formula; symmetry; theory; r2SCAN square-wire resistivity ρ (w = 8 nm, T = 300 K) [uOhm cm]
Y₄PtAu₃Sn₄; P4̄3m, no. 215; DFT-r2SCAN; 79.0
YZn₃; Pnma, no. 62; DFT-r2SCAN; 44.8